* CsRb2Br3 (space group P-3m1): r2SCAN magnetic moment per atom 0.00 Bohr magnetons per atom
* cubic elpasolite Rb₂KCrF₆: PBE maximum local moment m_max 2.38 μB, net magnetization 0.19 T, ferromagnetic stabilization energy relative to the lowest competing magnetic order 0.0 meV per magnetic atom